Computed values

- Ba2TiPtO6 (Fm-3m): PET-OMat-S (machine-learned potential) wavenumber of the lowest-lying optical phonon at the Brillouin zone centre (negative if imaginary) 125.1 cm⁻¹, lattice thermal conductivity (κxx + κyy + κzz)/3 at 300 K 4.796 W/(m K), lattice thermal conductivity (κxx + κyy + κzz)/3 at 300 K with one isotope per element 4.810 W/(m K)
- trigonal ordered ZnSe0.5Te0.5 (P3m1), at 0.5 GPa: DFT-r2SCAN (remark: without LO-TO splitting) top zone-centre optical mode 234 cm⁻¹
- tetragonal In2BiSb (P-4m2): DFT-PBEsol S-wave velocity of the polycrystalline material 1.618 km/s, elastic Debye temperature θD 162.7 K
- Ti2Nb2C3N (Cmmm): DFT-PBEsol bulk modulus 299 GPa
- tetragonal BaSrCa2Sb2O (I4mm), -3.6% biaxial strain in the (001) plane: SevenNet-0 (machine-learned potential) energy difference ΔE with respect to the unstrained lattice 16.69 meV atom⁻¹, avg. in-plane stress (+ = tension) -2.623 GPa
- triclinic InAu2Bi (P1): DFT-HSE06 (remark: doubtful: it relaxed to a cell whose proportions differ from the given one's by over 8%) cell volume per atom 22.9 Å³/atom
- trigonal Hg3Se2Te (P3m1): DFT-r2SCAN heat of formation -0.22 eV atom⁻¹
- tetragonal Li3Zn (I4/mmm): DFT-HSE06 wavenumber of the lowest-lying optical phonon at the Brillouin zone centre (negative if imaginary) 163.5 cm⁻¹
- Au2CuIn (I4/mmm): DFT-HSE06 (remark: without LO-TO splitting) top zone-centre optical mode 153 cm⁻¹
- cubic TaRu2Ti (Fm-3m): SCAN mean density of states in a window of roughly ±0.2 eV centred on EF 0.941 states/eV per atom, average Fermi velocity 3.165 10⁵ m/s
- CuZn2As2O8 (P-1): DFT-r2SCAN largest local spin magnetic moment μ_spin 0.696 μ_B
- Mg4AlNbO8 (F-43m): DFT-r2SCAN cell volume per atom 10.4 Å³/atom
- tetragonal Ti3Ni2In (P4/mmm): DFT-r2SCAN mean density of states in a window of roughly ±0.4 eV centred on EF 1.045 states/eV per atom, highest Γ-point phonon frequency of the simulation cell 306.5 cm⁻¹
- tetragonal AlZrIn6 (P4/mmm), on the lattice of MgZrIn6: DFT-r2SCAN nearest-neighbor distance averaged over all atoms 3.163 angstrom, mean distance between the aluminum site and the 12 closest atoms 3.180 angstrom
- orthorhombic KZnAuSe2 (Cmme): DFT-HSE06 (remark: doubtful) hole effective mass (harmonic mean over directions) 0.407 m_e
- BeCdSSe (Pmm2): DFT-HSE06 CBM effective mass 0.21 m_e